Calculated properties

## ligand redistribution MoH3Cl2(g) + SiH4(g) → MoH4Cl(g) + SiH3Cl(g)
ωB97X-D3(BJ) results
d(Mo-Cl) for the reacting bond of reactant 1: 2.22 Å
Mayer bond order of the reacting Mo-Cl bond in the first reactant: 1.10
Hirshfeld charge of Mo in the first reactant: 0.53 e
length of the reacting Si–H bond in the second reactant: 1.48 Å
Si–H Mayer bond order in the second reactant (reacting bond): 0.96
Hirshfeld (stockholder) charge of silicon in the second reactant: 0.29 e

## the gas-phase ligand exchange MoO2(acac)2 + BCl3 → MoO2(acac)Cl + BCl2OC(CH3)(CHC(CH3)(O)), acac: acetylacetonate
ωB97X-D3(BJ) results
d(Mo–Cl) of the new bond in the first product: 2.30 Å
Mo-Cl Mayer BO (bond formed, product 1): 0.99
net atomic charge of Mo in the first product by Hirshfeld partitioning: 0.92 e
new B–O bond length in the second product: 1.50 Å
Mayer bond order between the newly bonded B and O atoms in the second product: 1.82
Hirshfeld partial charge q(B) in the second product: 0.14 e